substitutional W on Al sites at the NiAl(110)/O-terminated α-quartz SiO<sub>2</sub>(0001) coincidence interface, solute occupying an Al site 1.0 Å from the interface plane, one per 1.74 nm², surface cells matched 15:8, rotated by 30°, SiO<sub>2</sub> strained 2.9% and 0.8% by DFT-r2SCAN (remark: not checked against measurements; an idealized interface, with no sites tried inside the SiO2; the partner has distorted) → segregation energy from a substitutional site in bulk NiAl (negative if bound) -0.30 eV